Within r2SCAN+SOC, ordered Au₂Sb₀.₅P₀.₅Bi [I-4] is found to have a density of states within about 0.2 eV of the Fermi level of 0.387 states/eV per atom.
Within vdW-DF3-opt1, ScCuZn2 [Fm-3m] is found to have a density of states within about 0.2 eV of the Fermi level of 0.385 states/eV per atom and a mean Fermi velocity of 5.565 10⁵ m/s.
Within WC, hexagonal Ni₃N (+1.2% biaxial strain in the (10-10) plane) is found to have a density of states within about 0.2 eV of the Fermi level of 0.619 states/eV per atom.
PtCu3 [Cmmm] was studied in LDA, where its density of states within about 0.2 eV of the Fermi level equals 0.339 states/eV per atom and its mean Fermi velocity equals 6.828 10⁵ m/s.
Within SG4, W₈Hg [I4/mmm] (+3.6% uniaxial strain along [001], other dimensions held) is found to have a density of states within about 0.2 eV of the Fermi level of 0.769 states/eV per atom, an energy relative to the unstrained cell of 27.60 meV/atom and a uniaxial stress, positive in tension of 14.73 GPa.
Within PBEsol+U+SOC, Ra2LaMoO6 [Fm-3m] (-1.5% biaxial strain in the (001) plane) is found to have a density of states within about 0.2 eV of the Fermi level of 0.379 states/eV per atom.
LaIr [P6₃/mmc] was studied in r2SCAN, where its density of states within about 0.2 eV of the Fermi level equals 0.350 states/eV per atom, its mean Fermi velocity equals 4.873 10⁵ m/s, its Drude plasma energy (mean over directions) equals 3.273 eV, its Drude plasma energy (in the basal plane) equals 3.149 eV, its Drude plasma energy (along c) equals 3.508 eV and its resistivity times mean free path, ρλ (mean over directions) equals 26.83 10⁻¹⁶ Ω m².
Within LDA, D019 TiAl₃ is found to have a density of states within about 0.2 eV of the Fermi level of 0.617 states/eV per atom.
Ti₂Ru [P-3m1] was studied in r2SCAN, where its density of states within about 0.2 eV of the Fermi level equals 0.620 states/eV per atom, its spin polarisation near the Fermi level equals 6.79 % and its largest spin moment on one atom equals 1.277 μB.
NbRh2Cu [P4/mmm] (on the lattice of ZrRh2Cu) was studied in PBEsol, where its density of states within about 0.2 eV of the Fermi level equals 0.282 states/eV per atom, its mean Fermi velocity equals 4.582 10⁵ m/s, its Drude plasma energy (mean over directions) equals 3.660 eV, its Drude plasma energy (in the basal plane) equals 3.760 eV, its Drude plasma energy (along c) equals 3.453 eV and its resistivity times mean free path, ρλ (mean over directions) equals 22.04 10⁻¹⁶ Ω m².
IrGa₂ [Fm-3m] was studied in HSE06, where its density of states within about 0.2 eV of the Fermi level equals 0.374 states/eV per atom and its mean Fermi velocity equals 10.16 10⁵ m/s.
Within rVV10, Ge₃S₂Se₄ [P3m1] is found to have a density of states within about 0.2 eV of the Fermi level of 0.289 states/eV per atom, a shear modulus (Hill average) of 16.26 GPa, a Young's modulus (Hill average) of 42.75 GPa, an elastic constant C11 of 102.7 GPa, an elastic constant C12 of 42.91 GPa and an elastic constant C13 of 21.01 GPa.
Within r2SCAN+rVV10, CaNi2SiAs [I4mm] is found to have a density of states within about 0.2 eV of the Fermi level of 0.601 states/eV per atom.
Within r2SCAN+rVV10, Ba2NiLi [R3m] is found to have a density of states within about 0.2 eV of the Fermi level of 1.005 states/eV per atom and a mean Fermi velocity of 2.598 10⁵ m/s.
Within r2SCAN, FeCuN [P4/nmm] (at 4 GPa) is found to have a density of states within about 0.2 eV of the Fermi level of 0.468 states/eV per atom, a spin polarisation near the Fermi level of -6.52 % and a largest spin moment on one atom of 3.127 μB.
YMgLaAg [F-43m] was studied in HSE06, where its density of states within about 0.2 eV of the Fermi level equals 0.920 states/eV per atom and its mean Fermi velocity equals 3.517 10⁵ m/s.
ScZr₃N [Pm-3m] was studied in r2SCAN, where its density of states within about 0.2 eV of the Fermi level equals 0.894 states/eV per atom, its shear modulus (Hill average) equals 64.67 GPa, its Young's modulus (Hill average) equals 166.1 GPa, its elastic constant C11 equals 192.0 GPa, its elastic constant C12 equals 96.14 GPa and its elastic constant C44 equals 79.05 GPa.
Within HSE06, CaMg₂PdPt [Cmcm] (remark: doubtful) is found to have a density of states within about 0.2 eV of the Fermi level of 0.269 states/eV per atom.
Within r2SCAN+D3(BJ), PdCu2 [C2/m] (at 2 GPa) is found to have a density of states within about 0.2 eV of the Fermi level of 0.303 states/eV per atom.
TaFeNiAl [F-43m] was studied in HSE06, where its density of states within about 0.2 eV of the Fermi level equals 0.128 states/eV per atom, its spin polarisation near the Fermi level equals 98.90 %, its shear modulus (Hill average) equals 111.5 GPa, its Young's modulus (Hill average) equals 280.6 GPa, its elastic constant C11 equals 302.9 GPa and its elastic constant C12 equals 139.0 GPa.
Within TM, In₂CuO₄ [I4/mmm] is found to have a density of states within about 0.2 eV of the Fermi level of 0.205 states/eV per atom.
Within r2SCAN, MnHgSeTe [P3m1] (remark: not the ground state) is found to have a density of states within about 0.2 eV of the Fermi level of 0.028 states/eV per atom, a spin polarisation near the Fermi level of 60.47 % and a largest spin moment on one atom of 4.546 μB.
Ti₂RuRh [Fm-3m] was studied in SG4, where its density of states within about 0.2 eV of the Fermi level equals 0.912 states/eV per atom and its mean Fermi velocity equals 3.271 10⁵ m/s.
WAgPtNi [I-4m2] (on the lattice of WRhPtNi) was studied in r2SCAN, where its density of states within about 0.2 eV of the Fermi level equals 0.762 states/eV per atom, its mean Fermi velocity equals 2.855 10⁵ m/s, its largest spin moment on one atom equals 0.000 μB, its Drude plasma energy (mean over directions) equals 3.889 eV, its Drude plasma energy (in the basal plane) equals 4.458 eV and its Drude plasma energy (along c) equals 2.372 eV.